Simulation summary

crystal	system	theory	remark	result
gas-phase silylation MoH2Cp2 + SiH2Cl2 → MoH(SiHCl2)Cp2 + H2	-	ωB97X-D3(BJ)	-	entropy of activation at 298 K and 1 bar (singlet pathway, from separated reactants) -156.9 J/(mol K); zero-point vibrational energy contribution to the enthalpy of activation from separated reactants along the singlet path -7.7 kJ mol⁻¹
gas-phase reaction HfCp2Cl2 + HOSiH2OSiH2OH → Hf(OSiH2OSiH2OH)Cp2Cl + HCl	second reactant: a molecular model of a pair of neighbouring silanols; surface modeled: silica	ωB97X-D3(BJ)	-	entropy of activation at 298 K and 1 bar (singlet pathway, from separated reactants) -222.3 J/(mol K); zero-point vibrational energy contribution to the enthalpy of activation from separated reactants along the singlet path 4.0 kJ mol⁻¹
homogeneous gas reaction WOCl4 + HI → W(OH)Cl4I (addition route)	-	ωB97X-D3(BJ)	-	entropy of activation at 298 K and 1 bar (singlet pathway, from separated reactants) -144.2 J/(mol K); zero-point vibrational energy contribution to the enthalpy of activation from separated reactants along the singlet path -1.1 kJ mol⁻¹
gas-phase reaction Al(CH3CH(CH3)O)(CH3)2 + cyclo[NHSiH2NHSiH2] → Al(cyclo[NSiH2NHSiH2])(CH3)2 + CH3CH(CH3)OH	second reactant: a molecular model of a silazane ring of two Si; surface modeled: silicon nitride	ωB97X-D3(BJ)	a structure keeps a stray imaginary mode	entropy of activation at 298 K and 1 bar (singlet pathway, from separated reactants) -197.5 J/(mol K); zero-point vibrational energy contribution to the enthalpy of activation from separated reactants along the singlet path -3.2 kJ mol⁻¹
the gas-phase silylation HfCl4 + SiH4 → Hf(SiH3)Cl3 + HCl	-	ωB97X-D3(BJ)	-	entropy of activation at 298 K and 1 bar (singlet pathway, from separated reactants) -122.2 J/(mol K); zero-point vibrational energy contribution to the enthalpy of activation from separated reactants along the singlet path -3.0 kJ mol⁻¹
gas-phase protolysis Rh(C2H4)2Cp + HCl → Rh(C2H4)2Cl + CpH	-	ωB97X-D3(BJ)	-	entropy of activation at 298 K and 1 bar (singlet pathway, from separated reactants) -148.1 J/(mol K); zero-point vibrational energy contribution to the enthalpy of activation from separated reactants along the singlet path 1.6 kJ mol⁻¹
the gas-phase protolysis AlF3 + H2O2 → Al(OOH)F2 + HF	-	ωB97X-D3(BJ)	-	entropy of activation at 298 K and 1 bar (singlet pathway, from separated reactants) -145.7 J/(mol K); zero-point vibrational energy contribution to the enthalpy of activation from separated reactants along the singlet path 1.2 kJ mol⁻¹
gas-phase reaction CoCp(CO) + Si(NH2)4 → CoH(NHSi(NH2)3)Cp(CO)	second reactant: a molecular model of an amino group; surface modeled: silicon nitride	ωB97X-D3(BJ)	-	Δ‡S at 298 K and 1 bar (triplet path, vs. separated reactants) -155.8 J/(mol K); zero-point vibrational energy (ZPVE) contribution to the enthalpy of activation from the isolated reactants on the triplet surface -12.5 kJ mol⁻¹